formula; space group; case; theory; remark; result
Al3V; I4/mmm; V-rich by 0.2 at.%, D0_22 phase; RPBE + dilute-defect thermodynamics; the same calculation in r2SCAN missed its lab check on diffusion in compounds; "effective activation energy at 300 °C of diffusion by the Al vacancy, formation plus migration (in the basal plane) 2.02 eV; effective activation energy at 300 °C of diffusion by the Al interstitial, formation plus migration (in the basal plane) 5.75 eV"
Ca/Zr co-substituted wurtzite AlN with cation-site fractions of 8.33% Ca and 8.33% Zr; -; (0001) film, equibiaxial strain +2%, one SQS realization, cell contents Al40Ca4Zr4N48; GGA-PBEsol; not checked against measurements; longitudinal sound speed along c at open circuit 8.84 km/s
Ge–Si bond cleavage in GeH(SiH3)F-SiH3 (a cluster model of SiGe) by F⁻ in aqueous solution; -; 1 M etchant, 3 more waters treated explicitly, direct channel with no intermediate adduct, distinct from the lowest-lying path found; PBE0-D3(BJ)/SMD//B3LYP-D4; "this method missed its lab check; rough, as a constrained structure stands in for a saddle; ωB97M-V's barriers for Ge and SiGe are far above those from measured etch rates"; Gibbs energy barrier at 25 °C (largest rise from the reactants or any minimum reached first) 145.8 kJ/mol
near-interfacial C_i defect in the SiO2-on-4H-SiC(11-20) structure; -; in SiO2 (amorphous), d = 0.9 Å from interface 1, bonded neighbours 1 C + 2 Si and 1 C + 2 Si in charge states +2 and -2, respectively; HSE06 hybrid DFT; "one site in one model; shallow levels aren't counted; includes a wider rearrangement of the stack; the defect moves or rebonds away from this site; its depth differs with its charge"; "stable charge with the Fermi level at the VBM of 4H-SiC 2 e; stable charge with the Fermi level at the CBM of 4H-SiC -2 e"
an isolated pair of neutral Mn and Rb atoms; -; lowest electronic state found, head-on collision, by centre-of-mass energy; scalar-relativistic MP2; not checked against measurements; "distance of closest approach (at 1 eV) 2.717 Å; distance of closest approach (at 30 eV) 1.314 Å; distance of closest approach (at 100 eV) 1.035 Å; distance of closest approach (at 300 eV) 0.804 Å; distance of closest approach (at 1000 eV) 0.574 Å; distance of closest approach (at 3000 eV) 0.3964 Å"
Sc/Ta co-doped tetragonal ZrO2 (P42/nmc) with 3.12% Sc and 3.12% Ta on the cation sites; -; fully relaxed, single Zr30ScTaO64 SQS; r2SCAN+rVV10; -; "density 6.176 g/cm³; effective polar phonon frequency 184 cm-1"
Ti silicate Ti-O scission by H2O2(aq) (cluster model Ti(OH)3-OSi(OH)3, no O-O scission); -; extra explicit waters: 3, etchant: 1 M, path: new group binds to the metal first; ωB97M-V/C-PCM//B3LYP-D4; "this method missed its lab check; includes the metal's uptake of water; the metal may hold too few waters; forms with a further bridge, which can be much lower, were left out"; "Gibbs energy of the reactant complex relative to the separated reactants (25 °C) 9.3 kJ/mol; Gibbs energy of the first transition state relative to the separated reactants (Ti-O forms, 25 °C) 41.6 kJ/mol; Gibbs energy of the intermediate relative to the separated reactants (with the bond whole and a new group other than water on the metal, 25 °C) 32.2 kJ/mol; Gibbs energy of the second transition state relative to the separated reactants (Ti-O breaks, 25 °C) 41.4 kJ/mol; Gibbs energy of the product complex relative to the separated reactants (25 °C) -0.6 kJ/mol"
LiNbO3-type LiO3Ta; -; W on the Li site; DD-RSH-CAM; "spin-orbit coupling matters here, and is left out; less sure for a partly filled d or f shell"; "transition level above valence band (+4/+3) 4.17 eV; transition level below conduction band (+4/+3) 2.45 eV; transition level above valence band (+3/+2) 4.47 eV; transition level below conduction band (+3/+2) 2.16 eV; transition level above valence band (+2/+1) 5.27 eV; transition level below conduction band (+2/+1) 1.35 eV"
hydroxylated α-cristobalite SiO2(101) with 4.9 single silanols per nm²; -; "reaction O-WF5* + AlHMe2 → O-WHF4* + AlMe2F (ligand swap with a co-reactant; following O-H* + WF6 → O-WF5* + HF; the grafted W is bonded to one O of the surface), cell cross-section 1.63 nm² parallel to the surface"; r2SCAN+rVV10; -; "W-H distance at the transition state (a bond that the reaction forms) 2.44 Å; Al-F distance at the transition state (a bond that the reaction forms) 2.64 Å; H-Al distance at the transition state (a bond that the reaction breaks) 1.68 Å; W-F distance at the transition state (a bond that the reaction breaks) 1.86 Å; lower bound on the transition state's imaginary frequency 160 cm-1"
isolated neutral H–Ta atom pair; -; lowest-energy electronic solution found, vs. two non-interacting atoms; scalar-relativistic r2SCAN; not checked against measurements; "interaction energy (0.3 Å apart) 492.1 eV; interaction energy (0.35 Å apart) 337.0 eV; interaction energy (0.4 Å apart) 239.1 eV"
corundum (Al2O3); -; pair made of an O interstitial and Ga on the Al site, in the q = -2 charge state; r2SCAN meta-GGA; -; "Bader charge of O (one atom 0.3 Å from the defect's centre) -1.60 e; Bader charge of Al (mean over 2 atoms 1.7 Å from the defect's centre) 2.52 e; Bader charge of O (one atom 1.8 Å from the defect's centre) -1.66 e; Bader charge of Al (one atom 2.0 Å from the defect's centre) 2.51 e; Bader charge of O (one atom 2.4 Å from the defect's centre) -1.56 e; Bader charge of O (one atom 2.5 Å from the defect's centre) -1.57 e"
the (-102) twin boundary in monoclinic ZrO2; -; -; GGA-PBEsol; from thin grains and few k-points, so it can be tenths of an eV off; calculated band gap 3.19 eV